DFT results

crystal & system & functional & remark & mean Sn nearest-neighbour bond length [Å] & shortest nearest-neighbour bond length at the tin atom [Å] & longest bond length around Sn [Å] & Sn off-centering distance [Å] & mean NN distance d$_{NN}$ of the replaced atom (undoped host) [Å] \\
\hline
InN (space group P63mc) doped with 2.0×10²¹ cm⁻³ Sn (6.25% of the In sublattice) & periodically repeated neutral impurity with 3m point symmetry, at the pure host's r2SCAN lattice constants & r²SCAN & not checked against measurements & 2.102 & 2.096 & 2.104 & 0.00 & 2.163 \\